| compound | symmetry | case | functional | remark | result |
|---|---|---|---|---|---|
| C16H15NO3S2 | P-1 | self-trapped electron | r2SCAN+rVV10 | - | trapping energy 0.28 eV; trap level below the conduction band edge 0.77 eV; lattice distortion energy 0.49 eV |
| tetragonal LiTlS | #129 | self-trapped hole | r2SCAN+rVV10 | no self-trapped carrier was found | trapping energy 0.00 eV |
| orthorhombic Y3AlO6 | #36 | self-trapped electron | DFT (r2SCAN) | - | trapping energy 0.61 eV; trap level below the conduction band edge 2.00 eV; lattice distortion energy 1.39 eV; activation energy for hopping 0.19 eV |
| SrSnSi3O9 | P-6c2 | self-trapped hole | DFT (r2SCAN) | - | trapping energy 0.76 eV; level energy relative to the VBM (E − E_VBM) 2.11 eV; lattice distortion energy 1.35 eV; activation energy for hopping 0.22 eV |
| orthorhombic PNF2 | #36 | self-trapped hole | r2SCAN+rVV10 | - | trapping energy 0.67 eV; level energy relative to the VBM (E − E_VBM) 1.77 eV; lattice distortion energy 1.10 eV |
| orthorhombic Mg2(BO3)F | #62 | self-trapped electron | DFT (r2SCAN) | the carrier may be free | trapping energy 0.83 eV; trap level below the conduction band edge 3.71 eV; lattice distortion energy 2.88 eV; activation energy for hopping 0.83 eV |
| orthorhombic CaB4S7 | #31 | self-trapped electron | DFT (r2SCAN) | - | trapping energy 0.11 eV; trap level below the conduction band edge 1.47 eV; lattice distortion energy 1.36 eV |
| orthorhombic FeSi2 | - | self-trapped hole | DFT (r2SCAN) | no self-trapped carrier was found | trapping energy 0.00 eV |